Computed values

At the rVV10 level, CCl₃F in Pnma, No. 62 (P = 6 GPa) shows a V/N of 17.2 Å³ per atom.
According to PBEsol, Ga2SbAs in Pmn21 (remark: doubtful: a label or description may not fit the structure that was computed) has an energy relative to the ordered Cmmm structure of 10.69 meV atom⁻¹.
According to rev-vdW-DF2, AlSCl in R3m (+1.6% uniaxial strain along [11-20]) has a median optical excitation energy of 7.559 eV, a strain energy of 1.344 meV atom⁻¹ and a uniaxial stress (+ tensile, − compressive) of 1.207 GPa.
At the PET-OMAD-S (machine-learned potential) level, Al₃GaSe₆ in Cm, No. 8 (+1.5% equibiaxial strain in (001)) shows a strain energy of 2.094 meV atom⁻¹ and an average in-plane normal stress (+ tensile, − compressive) of 0.829 GPa.
According to PBEsol, Al₂LuPt₂ in P4/nmm, No. 129 has a V/N of 17.6 Å³ per atom.
At the PBE0 level, Al₃InPSb₃ in R3m, No. 160 shows a calculated direct band gap of 1.541 eV.
According to PBEsol, AuIr₃Y₄ in P4/mmm, No. 123 (remark: doubtful) has a N(E) within ~0.2 eV of E_F of 0.445 states/eV per atom.
According to MACE-MPA-0 (machine-learned potential), double perovskite Ba₂CdO₆Os has a modulus of rigidity (Hill average) of 45.89 GPa, a polycrystalline Young's modulus (Hill) of 121.3 GPa, a single-crystal elastic constant C11 of 180.2 GPa, a single-crystal elastic constant C12 of 80.40 GPa, a single-crystal elastic constant C44 of 43.40 GPa and a Poisson's ratio (Hill) of 0.322.